compound, method, remark, result
isolated copper adatom on TiN(111) with NH groups filling all nitrogen sites of the next growth layer, r²SCAN+rVV10, an idealized termination, shortest adatom–N bond length at the global-minimum site 1.94 angstrom; z_ad − z_top(clean) at the lowest-energy site -0.15 angstrom; Bader charge at the most stable site 0.58 e; Hirshfeld spin moment (absolute value) of the adsorbed atom at its global-minimum adsorption site 0.00 μB
single Mo atom adsorbed on the Cu(100) surface at 1/4 ML N coverage, r²SCAN+rVV10, the added element's arrangement is assumed, "nearest-neighbor N distance at the saddle point of the minimum-barrier hop 1.72 angstrom; perpendicular height at the transition state for the most favourable hop, referenced to the clean surface's highest atom 1.38 angstrom; Bader charge at the transition state of the lowest-barrier hop 0.94 e; size of the adatom's Hirshfeld spin moment at the activated state of the easiest hop 1.99 μB"
a single Al adatom on bare β-Mo2N(001), rev-vdW-DF2, -, "nearest-neighbor N distance at the saddle point of the minimum-barrier hop 2.50 angstrom; perpendicular height at the transition state for the most favourable hop, referenced to the clean surface's highest atom 1.76 angstrom; Bader charge at the transition state of the lowest-barrier hop 0.54 e; size of the adatom's Hirshfeld spin moment at the activated state of the easiest hop 0.00 μB"